Hf4SbAsP2 [No. 187], (11-20) surface, 5.6 Å thick film by DFT-PBEsol -> N(E) within ~0.2 eV of EF 0.384 states/eV per atom
Mo2TaN3 [No. 162], neutral point defect V_N, cell size N_atoms = 36 by DFT-HSE06 (remark: doubtful: the average over energy may be far from the value at the Fermi level itself, and can even change the other way) -> N(E) within ~0.4 eV of EF 0.322 states/eV per atom
Hg2Cd3S4Te [No. 44], (010) surface, 8.5 Å thick film by DFT-HSE06 -> surface energy per unit area 0.25 J/m^2
InNb4B2P [No. 187], (11-20) surface, 8.2 Å thick film by DFT-PBEsol -> WF 3.86 eV
PdSrSi3 [No. 107] by r2SCAN-L -> N(E) within ~0.4 eV of EF 0.332 states/eV per atom
CaYSe2F [P4/nmm], (100) surface, 5.9 Å film by DFT-HSE06 (remark: doubtful: it includes the strain energy of another functional's geometry) -> surface energy per unit area 0.83 J/m^2
RhCo3Y2B4C2 [No. 21] by DFT-PBEsol -> N(E) within ~0.4 eV of EF 0.692 states/eV per atom, ΔE_mix vs. I4/mmm YRh2B2C and I4/mmm YCo2B2C 5.176 meV per atom
Ru6IrAg [P4/mmm], Pt substituting for Ag, 1 in 4 by DFT-HSE06 -> ΔE_sub -2.54 eV
GaZn3Cu [No. 63] by HISS -> calculated energy band gap 0.00 eV
Cu2HgSiSe4 [Pmn21], Sn substituting for Si, 1 in 4 by DFT-r2SCAN -> calculated E_LUMO − E_HOMO 0.171 eV
Zn7Ta6 [No. 166], (10-11) surface, 8.5 Å thick film by DFT-r2SCAN -> N(E) within ~0.2 eV of EF 0.863 states/eV per atom
AlAu [No. 129], (110) surface, 10.0 Å thick film by DFT-PBEsol -> WF 4.58 eV
Pb4SSe3 [No. 2] by DFT-r2SCAN -> calculated widest band gap in the vicinity of the Fermi level 0.669 eV, calculated E_LUMO − E_HOMO 0.669 eV
Sr2Pd3InSn4 [P-4m2] by DFT-PBEsol -> N(E) within ~0.4 eV of EF 0.433 states/eV per atom
Eu3GaO6 [Cmc21] by MS1 -> largest single-site spin moment (m_max) 5.988 μB
D019 GaFe3, point defect Mn_Fe, 1/18 substitution by optPBE-vdW (remark: doubtful: the cells may differ in a second way, such as a distortion that only some of them made, so their differences needn't come from the stated change) -> N(E) within ~0.4 eV of EF 0.853 states/eV per atom, spin polarization around the Fermi energy -23.77 %, M_tot per cell 40.42 μB
TiCaO3 [No. 148], neutral point defect Ca_Ti, cell size N_atoms = 40 by DFT (LDA) -> M_tot per cell 2 μB, largest single-site spin moment (m_max) 0.508 μB
Al4RuMo [No. 65] by PET-OMat-S (machine-learned potential) -> cell volume per atom 14.8 Å^3/atom
Zr2PS2 [R-3m] by r2SCAN+D3(BJ) -> N(E) within ~0.2 eV of EF 0.377 states/eV per atom
Ga6Ti10C [No. 162], point defect Ta_Ti (site 1 of 3), 5% Ta doping by mBEEF -> N(E) within ~0.4 eV of EF 0.841 states/eV per atom
NiAs-type AlP, point defect Ge_P, 1/24 substitution by DFT-r2SCAN -> N(E) within ~0.4 eV of EF 0.176 states/eV per atom
SnHf3Zn4O12 [No. 2] by MACE-MPA-0 (machine-learned potential) -> cell volume per atom 11.5 Å^3/atom
Ni2B [No. 225], (311) surface, 8.7 Å thick film by DFT-PBEsol -> WF 4.66 eV
PtPd4Bi, (010) film, about 8 Å thick (on the ordered crystal's own axes), with Zn for the outermost Pd by DFT-HSE06 -> N(E) within ~0.2 eV of EF 0.343 states/eV per atom
AlZnY2 [No. 123], neutral point defect H_i, cell size N_atoms = 32 by DFT-HSE06 -> N(E) within ~0.4 eV of EF 0.429 states/eV per atom
AlNiTi2 [No. 139] by DFT-PBEsol (remark: doubtful: it relaxed to a cell whose proportions differ from the given one's by over 8%) -> N(E) within ~0.4 eV of EF 1.068 states/eV per atom
Zr5AgIn4 [P4/mmm] by DFT-r2SCAN -> a 3.138 angstrom, cell length c 21.80 angstrom
In4Ga3P2As5 [R3m], neutral As vacancy (site 1 of 5), 42-atom cell, from the pure elements by DFT-r2SCAN -> formation energy E_f 2.59 eV
Al2GaN2As [No. 156] by rMS-RPBEl -> N(E) within ~0.4 eV of EF 0.125 states/eV per atom
Mg5ZnO6 [P-3m1], Hg substituting for Zn, 1 in 4 by r2SCAN+D3(BJ)-ATM -> ΔE_sub 4.02 eV
Pb2Sn4S3Se3 [P-3m1], (10-10) surface, 3.6 Å film by HSE12 -> calculated energy band gap 1.34 eV
Y5RuAg4 [P4/mmm], (110) surface, 9.9 Å film by DFT-PBEsol -> WF 3.40 eV